* low-density a-InGaZnO4 model with ρ = 5.24 g·cm⁻³, Ga atom (neighbours O at 1.83, 1.86, 1.87 and 1.93 Å; nearest metal Zn at 2.96 Å; 3.72 Å from the defect) at an O vacancy (charge +2; the missing O was bonded to 1 In and 2 Ga; nearest metals Ga at 1.9 Å, Ga at 2.0 Å, In at 2.6 Å, In at 3.0 Å and Zn at 3.5 Å): LAK ΔSCF on r2SCAN geometries (remark: not checked against measurements; a learned potential made the glass; without the cell's charged background, about 0.2 eV higher per unit of positive charge) Ga 2p chemical shift in binding energy, referenced to the average of all Ga sites in the defect-free film 0.68 eV